According to GGA-PBEsol, a hexagonal TbH$_3$O$_3$(0001) slab (8.8 Å film) has a surface energy of 0.65 J/m².